Computed values

YZrTiNi9 (space group R3m), +1% biaxial strain in the (0001) plane / r2SCAN / volume 13.2 Å³ per atom
γ-In4Cu9, at 7.5 GPa / MN12-SX / computed band gap 0.00 eV